Co₄GaGe₃ (space group R3) | r²SCAN | density 8.88 g cm⁻³ | energy relative to the most stable decomposition products 39 meV atom⁻¹ | cohesion energy 4.24 eV per atom | D(EF) 0.19 per eV per atom
Ta₂Mn₃Si (space group P6₃/mmc) | r²SCAN | density 11.39 g cm⁻³ | energy relative to the most stable decomposition products -16 meV atom⁻¹ | cohesion energy 5.39 eV per atom | D(EF) 0.74 per eV per atom
LiSrPd₂As₂ (space group P-3m1) | r²SCAN | density 6.63 g cm⁻³ | energy relative to the most stable decomposition products 9 meV atom⁻¹ | cohesion energy 3.74 eV per atom | D(EF) 0.49 per eV per atom
InAlTe₃ (space group Cc) | r²SCAN+rVV10 | density 5.13 g cm⁻³ | energy relative to the most stable decomposition products -1 meV atom⁻¹ | cohesion energy 3.25 eV per atom
BiAl(BO₃)₂ (space group C2) | r²SCAN | density 4.35 g cm⁻³ | energy relative to the most stable decomposition products 25 meV atom⁻¹ | cohesion energy 5.96 eV per atom
Tl₂Te₃ (space group Cc) | r²SCAN+rVV10 | density 7.51 g cm⁻³ | energy relative to the most stable decomposition products 41 meV atom⁻¹ | cohesion energy 2.60 eV per atom; vs expt.: density = 7.988 g/cm³ (monoclinic, X-ray density, X-ray diffraction)
ZnBe₃Te₄ (space group I-42m) | r²SCAN+rVV10 | density 5.27 g cm⁻³ | energy relative to the most stable decomposition products 10 meV atom⁻¹ | cohesion energy 3.39 eV per atom
ZrCoIn (space group Pmma) | r²SCAN+rVV10 | density 8.31 g cm⁻³ | energy relative to the most stable decomposition products 50 meV atom⁻¹ | cohesion energy 4.86 eV per atom | D(EF) 0.54 per eV per atom